| Compound | Symmetry | Functional | Remark | Formation energy from the elements [eV per atom] | experiment |
|---|---|---|---|---|---|
| MgNi2In | P4/mmm | PET-OMat-S (machine-learned potential) | - | -0.18 | - |
| Sn4SSe2Te | Cmmm | MS1 | doubtful: it includes the strain energy of another functional's geometry | -0.31 | - |
| hexagonal Ca₄Nb₂O₉ | #176 | r²SCAN+D3(BJ) | - | -3.26 | - |
| orthorhombic Ba₂MnO₃ | #71 | r²SCAN+rVV10 | - | -2.62 | - |
| rhombohedral zinc tin arsenide | #160 | DFT-PBEsol | - | -0.12 | ZnSnAs2 (I-42d): formation enthalpy = -58.6 kJ/mol |
| rhombohedral HgZn₄S₄Te | #160 | DFT (LDA) | doubtful: it includes the strain energy of another functional's geometry | -0.59 | - |
| rhombohedral Cu₂TiBr₆ | #148 | DFT (LDA) | doubtful: it includes the strain energy of another functional's geometry | -0.99 | - |
| HfZrTiTeS5 | P1 | DFT-r2SCAN | doubtful: it includes the strain energy of another functional's geometry | -1.57 | - |
| Hf3Pd3Cu2AuIn3 | Imm2 | DFT (LDA) | doubtful: it includes the strain energy of another functional's geometry | -0.50 | - |
| cubic CrAu₃ | #221 | DFT-HSE06 | - | -0.12 | - |
| Gd3HfO | P-4m2 | DFT-PBEsol | - | -1.11 | - |
| K2HgSiSe4 | I-42m | vdW-DF2 | - | -0.75 | - |
| tetragonal Hf₂RuRh | #123 | DFT-r2SCAN | - | -0.87 | - |
| K2BiF6 | P-3m1 | DFT-PBEsol | - | -2.43 | - |
| hexagonal HfTa₂ | #187 | DFT-r2SCAN | - | 0.25 | - |
| monoclinic iodine monochloride | #14 | r²SCAN+D3(BJ) | - | -0.43 | formation enthalpy = -33.6 kJ/mol |
| trigonal WSn₂SSe₅ | #156 | rVV10 | - | -0.23 | - |
| β-dichromium nitride | - | rSCAN | doubtful: it includes the strain energy of another functional's geometry | -0.26 | formation enthalpy = -27.3 kcal/mol, or -0.395 eV/atom (298 K) |
| tetragonal NbRh₂Pd | #123 | DFT-PBEsol | - | -0.49 | - |
| hexagonal Li₅Pd | #189 | RPA@r²SCAN | - | -0.16 | - |
| cubic KLiO | #216 | RPA@r²SCAN | - | -1.20 | - |
| trigonal LaSc₂NC₂ | #164 | DFT-PBEsol | - | -0.44 | - |
| hexagonal TiIr₃ | #194 | DFT-r2SCAN | - | -0.73 | - |
| Sr2ScAuO6 | Fm-3m | DFT-r2SCAN | - | -2.31 | - |
| LaRuCoB2 | I-4m2 | r²SCAN+rVV10 | - | -0.48 | - |
| trigonal SnVS₃Se | #156 | HSE06+D3(BJ) | - | -0.55 | - |
| hexagonal NaAlAsH | #186 | DFT-HSE06 | - | -0.51 | - |
| monoclinic Cs₂Mg₂CuAgSe₄ | #12 | PET-OMat-S (machine-learned potential) | - | -0.97 | - |
| rhombohedral Ti₂SnN | #160 | DFT-PBEsol | - | -1.21 | - |
| NbRh | P21/m | optB86b-vdW | - | -0.39 | - |
| trigonal Hf₂TiSiC₄ | #156 | PET-MAD-S 1.6 (machine-learned potential) | - | -0.29 | - |
| orthorhombic Mn₃FeCo₂Ni₂ | #21 | PET-OMat-S (machine-learned potential) | - | 0.02 | - |